DFT results

triclinic Na2 O22 Ru1 Ti8 V1 (space group P1, triclinic) was studied in r2SCAN+U, where its shear modulus G equals 63 GPa and its modulus of elasticity equals 158 GPa.
Within DFT-r2SCAN, monoclinic Co1 Mn1 Pt1 (space group Cm, monoclinic) is found to have a shear modulus G of 49 GPa and a modulus of elasticity of 130 GPa.
cubic Fe5 O8 Zn1 (space group F-43m, cubic) was studied in r2SCAN+U, where its shear modulus G equals 69 GPa and its modulus of elasticity equals 183 GPa.
Within DFT-r2SCAN, orthorhombic Ir1 O5 Sr2 (space group Pna21, orthorhombic) is found to have a shear modulus G of 51 GPa and a modulus of elasticity of 131 GPa.
trigonal Al1 La2 Mn1 Si2 (space group P-3m1, trigonal) was studied in DFT-r2SCAN, where its shear modulus G equals 51 GPa and its modulus of elasticity equals 124 GPa.
Within DFT-r2SCAN, tetragonal Co3 In2 Rh1 Ti2 (space group P-4m2, tetragonal) is found to have a shear modulus G of 80 GPa and a modulus of elasticity of 206 GPa.
Within DFT-r2SCAN, HfCu2 (space group I4/mmm) (no spin) is found to have a shear modulus G of 46.5 GPa and a modulus of elasticity of 126 GPa.
hexagonal Li2 Mg1 Sb2 Te3 Ti3 (space group P63mc, hexagonal) was studied in DFT-r2SCAN, where its shear modulus G equals 16 GPa and its modulus of elasticity equals 42 GPa.
Within DFT-PBEsol, trigonal Fe1 Mo4 S8 (space group P3m1, trigonal) is found to have a shear modulus G of 36 GPa and a modulus of elasticity of 86 GPa.
Within DFT-r2SCAN, monoclinic B2 O3 (space group Cc, monoclinic) is found to have a shear modulus G of 169 GPa and a modulus of elasticity of 394 GPa. As measured, B2 O3 (amorphous) has a shear modulus of 6.9 GPa and a Young's modulus of 17.4 GPa (293 K).
Fe3Al2 (space group I4) was studied in DFT-PBEsol, where its shear modulus G equals 69 GPa and its modulus of elasticity equals 177 GPa.
Within DFT-r2SCAN, monoclinic Co1 F4 Li1 (space group P21/c, monoclinic) is found to have a shear modulus G of 35 GPa and a modulus of elasticity of 89 GPa.
Within DFT-r2SCAN, tetragonal Ga1 Nb1 O4 (space group I41/a, tetragonal) is found to have a shear modulus G of 72.3 GPa and a modulus of elasticity of 196 GPa.
Within r2SCAN+rVV10, orthorhombic F5 Ge1 Sc1 Se1 (space group Imma, orthorhombic) is found to have a shear modulus G of 34 GPa and a modulus of elasticity of 83 GPa.
tetragonal Fe2 Ga1 Ir1 (space group P4/mmm, tetragonal) was studied in DFT-r2SCAN, where its shear modulus G equals 79 GPa and its modulus of elasticity equals 211 GPa.
PbCuO2 (space group Imma) was studied in DFT-r2SCAN, where its shear modulus G equals 31 GPa and its modulus of elasticity equals 84 GPa.
YMn2B2 (space group I4/mmm) was studied in DFT-r2SCAN, where its shear modulus G equals 107 GPa and its modulus of elasticity equals 248 GPa.
rhombohedral As1 Li1 Sn1 (space group R-3m, rhombohedral) was studied in r2SCAN+rVV10, where its shear modulus G equals 32 GPa and its modulus of elasticity equals 77 GPa.
Within DFT-r2SCAN, monoclinic Nb7 O17 (space group C2/c, monoclinic) is found to have a shear modulus G of 63 GPa and a modulus of elasticity of 164 GPa.
tetragonal MnCuAs (space group P4/nmm, tetragonal) was studied in r2SCAN+rVV10, where its shear modulus G equals 23 GPa and its modulus of elasticity equals 64 GPa.
Within r2SCAN+rVV10, wurtzite ZnTe (space group P63mc, hexagonal) is found to have a shear modulus G of 25 GPa and a modulus of elasticity of 64 GPa. In experiments on ZnTe (F-43m), the shear modulus is 23 GPa (polycrystal, 298 K) and the Young's modulus is 60 GPa (polycrystal, 298 K).
Within DFT-r2SCAN, orthorhombic Co7 Ge1 (space group Cmce, orthorhombic) is found to have a shear modulus G of 58.7 GPa and a modulus of elasticity of 160 GPa.
Within r2SCAN+U+rVV10, Al2WMoO4Cl8 (space group C2/m) is found to have a shear modulus G of 32 GPa and a modulus of elasticity of 78 GPa.
Within DFT-PBEsol, Mn2Fe5Be6 (space group R-3m) is found to have a shear modulus G of 122 GPa and a modulus of elasticity of 290 GPa.